DFT results

[hybrid DFT (HSE06)] a-Ge28Sb17Te55 (remark: a learned potential made the glass): computed E_gap (excl. tail states) = 1.20 eV
[hybrid DFT (HSE06)] amorphous As24Ge24S44.2Se7.8 (remark: a learned potential made the glass): computed E_gap (excl. tail states) = 2.39 eV
[hybrid DFT (HSE06)] a-As39Si11.5Te41.1Se8.4 (remark: a learned potential made the glass): computed E_gap (excl. tail states) = 1.59 eV
[hybrid DFT (HSE06)] a-Si18Se82 (remark: a learned potential made the glass): computed E_gap (excl. tail states) = 2.54 eV
[hybrid DFT (HSE06)] a-As27Sb16Ge8Te40.2Se8.8 (remark: a learned potential made the glass): computed E_gap (excl. tail states) = 1.42 eV
[hybrid DFT (HSE06)] a-As17Si11.5Se71.5 (remark: a learned potential made the glass): computed E_gap (excl. tail states) = 2.43 eV
[r2SCAN+D3] a-Ge13.5Sb13Ga11Se62.5 (remark: a learned potential made the glass): computed E_gap (excl. tail states) = 1.67 eV
[hybrid DFT (HSE06)] a-Ge26Ga8Se66 (remark: a learned potential made the glass): computed E_gap (excl. tail states) = 2.19 eV
[hybrid DFT (HSE06)] a-Si12Ge8Se56.8S23.2 (remark: a learned potential made the glass): computed E_gap (excl. tail states) = 2.61 eV
[r2SCAN+D3] a-Ge15Si15Sb14Se28.6S27.4 (remark: a learned potential made the glass): computed E_gap (excl. tail states) = 1.74 eV
[hybrid DFT (HSE06)] a-As41Te39.5Se19.5 (remark: a learned potential made the glass): computed E_gap (excl. tail states) = 1.53 eV
[hybrid DFT (HSE06)] a-Ge37As17Se46 (remark: a learned potential made the glass): computed E_gap (excl. tail states) = 1.82 eV
[hybrid DFT (HSE06)] a-Ge26As24Se50 (remark: a learned potential made the glass): computed E_gap (excl. tail states) = 1.94 eV
[r2SCAN+D3] a-Ge30Te70 (remark: a learned potential made the glass): computed E_gap (excl. tail states) = 0.87 eV